Calculated properties

compound, space group, theory, remark, ΔE_mix vs. P-6m2 MoP and P-6m2 MoAs [meV atom⁻¹]
Mo3AsP2, R32, SCAN, doubtful: it includes the strain energy of another functional's geometry, 15.35